HSE06 hybrid DFT gives Zn$_{\mathrm{In}}$ in MgSc$_{2}$In in Cmcm, orthorhombic (on 1 of 12 sublattice sites) a mean density of states in a window of roughly ±0.4 eV centred on E$_{F}$ of 0.541 states/eV per atom. r2SCAN meta-GGA gives Mn2Fe10CoNi in Amm2 a mean density of states in a window of roughly ±0.4 eV centred on E$_{F}$ of 0.899 states/eV per atom, a spin polarisation in the vicinity of the Fermi level of -30.51 % and a largest on-site spin moment of 2.729 μ_B. HSE06 hybrid DFT predicts that neutral Vac$_{\mathrm{Ru}}$ (next to 6 Hf and 2 Nb) in Hf$_{5}$NbRu$_{6}$ in Immm, orthorhombic (24-atom host supercell) has a mean density of states in a window of roughly ±0.4 eV centred on E$_{F}$ of 0.212 states/eV per atom. HSE06 hybrid DFT predicts that CrTi$_{2}$NbN$_{4}$ in P2/m, monoclinic has a mean density of states in a window of roughly ±0.4 eV centred on E$_{F}$ of 0.312 states/eV per atom, a spin polarisation in the vicinity of the Fermi level of -2.67 % and a largest on-site spin moment of 2.452 μ_B. DFT (PBEsol) predicts that Ca$_{2}$PtPd$_{3}$Ga$_{4}$ in C222, orthorhombic has a mean density of states in a window of roughly ±0.4 eV centred on E$_{F}$ of 0.450 states/eV per atom. rev-vdW-DF2 predicts that V substituting for Mn in PbMn2O6 in P-31m (1 in 6) (remark: not the ground state) has a mean density of states in a window of roughly ±0.4 eV centred on E$_{F}$ of 0.299 states/eV per atom, a spin polarisation in the vicinity of the Fermi level of 40.50 %, a total spin moment m$_{s}$ of the cell of 14.03 μ_B and a largest on-site spin moment of 2.516 μ_B. r2SCAN+SOC gives a neutral Sn interstitial in Sn2GeSi in Pm (24-atom cell) a mean density of states in a window of roughly ±0.4 eV centred on E$_{F}$ of 0.161 states/eV per atom. HSE06 hybrid DFT gives TiMo$_{2}$Ge$_{6}$ in C222, orthorhombic a mean density of states in a window of roughly ±0.4 eV centred on E$_{F}$ of 0.247 states/eV per atom.